Simulation summary

Crystal & System & Theory & Remark & Relative weight of the specified vibration in the band [%] \\
\hline
alpha-cristobalite SiO$_{2}$ (101) surface carrying 4.9 × 10¹⁴ single silanols/cm² & band of the symmetric Si-C stretch of CH3 bonded to Si (mixed with the symmetric Si-O stretch of O bonded to two Si; one mode per cell) at the reacting site before the step O-SiMe3* + ZnEt2 → O-ZnEt* + SiMe3Et (earlier: SiMe3(NMe2) binds at O-H and loses NMe2 as HNMe2), 1.6 nm² cell & r2SCAN+rVV10 & less sure, as it couples to atoms that were held & 72 \\